DFT (r2SCAN) gives Pd2CrSe2 [Ibam] a net magnetic moment μ of 0.00 μB per atom.
r2SCAN+U predicts that GeVO₄ [I4̄] has a net magnetic moment μ of 0.17 μB per atom.